Crystal & Case & Functional & Remark & Quadrupole coupling C_Q of ⁷¹Ga [MHz] & Field-gradient asymmetry η \\
\hline
a-InGaZnO$_{4}$ & Ga atom (bonded to 4 O; 3.51 Å from the defect) at an O vacancy (charge 0; the missing O was bonded to 1 In, 1 Ga and 2 Zn; nearest metals Ga at 1.5 Å, Zn at 1.7 Å, In at 2.3 Å, Zn at 2.6 Å and Zn at 3.3 Å) & r2SCAN meta-GGA & such values missed their lab check; a learned potential made the glass & -12.4 & 0.82 \\